DFT results

Q: What does HSE06 on r2SCAN geometries give for a Ga atom (with a share of the trapped electrons; neighbours O at 1.88, 1.90 and 1.96 Å; nearest metal In at 2.71 Å; 1.75 Å from the defect) at an O vacancy with one H 2.7 Å away (charge -1; as H on metal; the missing O was bonded to 2 In and 1 Ga; the metals nearest to the vacant site are In at 1.5 Å, Ga at 1.7 Å, In at 2.9 Å, Zn at 3.2 Å and In at 3.3 Å) in In-Ga-Zn oxide (amorphous, 3:1:1 metal atomic ratio) (remark: such values missed their lab check; a learned potential made the glass; metals trap two of the electrons, and in HSE06 such forms are almost never as stable as charge +1; includes a lasting rearrangement of the glass)?
A: The gallium-71 quadrupolar coupling C_Q is -10.3 MHz and the η (EFG) is 0.22.